First-principles data

formula & symmetry & system & experiment & theory & remark & conduction-band effective mass [mₑ] \\
\hline
ordered Mg0.5Hg0.5S0.25Se0.75 & #156 & - & - & MS1 & - & 0.07 \\
Pb5Se4Te & P-6m2 & - & - & r²SCAN & - & 0.24 \\
Li3PSe4 & #31 & - & - & rMS-RPBEl & doubtful & 0.71 \\
ordered AgZnAl0.5Ga0.5Se3 & #1 & -1.5% uniaxial strain along [010] & - & HISS & - & 0.16 \\
Ba2YNbO6 & #225 & - & - & TPSS & doubtful & 0.68 \\
BaZnO2 & #152 & - & - & PBEsol & - & 0.37 \\
In2O3 & #36 & +3% biaxial strain in the (001) plane, other dimensions held & unstrained In2O3 (Ia-3): electron mass 0.3 m_e (density-of-states) & PBEsol & - & 0.26 \\
SnO & #64 & - & - & rev-vdW-DF2 & - & 0.30 \\